Computed values

Within r2SCAN+rVV10 on rev-vdW-DF2 geometries, an ordered monolayer of the thiol C12H26S (R-SH → RS* + ½ H2, R = dodecyl) on clean W(110) (3.54 molecules per nm², 1 per cell) (remark: not checked against measurements) is found to have an energy of reaction per attached molecule starting from the unfunctionalised substrate and the gas (negative if downhill) of -3.51 eV and a bare-substrate work function of 5.02 eV.